DFT results

| Formula | System | Functional | Remark | Result |
|---|---|---|---|---|
| bilayer of GaSe-type Ga2SSe (S-Ga-Ga-Se from the bottom) on PtSe2 sliding from AbC AbbA to AbC BccB stacking | bottom-up stacking notation, uppercase anions, strained into a commensurate 1×1 cell | r²SCAN+rVV10 | not checked against measurements; the shear stress is rough | peak interlayer shear stress (out of AbC AbbA stacking) 347 MPa |
| bilayer of ZrSSe (Se-Zr-S from the bottom) on GaSe sliding from AbbA BaC to AbbA CbA stacking | bottom-up stacking notation, uppercase anions, strained into a commensurate 1×1 cell | DFT (LDA) | not checked against measurements | peak interlayer shear stress (out of AbbA CbA stacking) 553 MPa |
| GaSe-type Ga2SeTe bilayer (upper layer Te-Ga-Ga-Se, lower layer Se-Ga-Ga-Te, from the bottom) sliding from AbbA BccB to AbbA CaaC stacking | sites labeled bottom to top, uppercase for anions and lowercase for cations | r²SCAN+rVV10 | not checked against measurements; the shear stress is rough | ideal interlayer shear strength 254 MPa |
| a bilayer of ZrSSe (S-Zr-Se from the bottom) on PtSe2 sliding from AbC AcB to AbC BaC stacking | sites lettered from the bottom, anions in capitals, strained to a common lattice | DFT (LDA) | not checked against measurements | peak sliding shear stress from the AbC BaC stacking configuration 409 MPa |
| a bilayer of GaSe-type GaInS2 (S-Ga-In-S from the bottom) sliding from AbbA BaaB to AbbA CbbC stacking | sites lettered from the bottom, anions in capitals | r²SCAN+rVV10 | not checked against measurements; the shear stress is rough | peak interlayer shear stress (out of AbbA BaaB stacking) 315 MPa |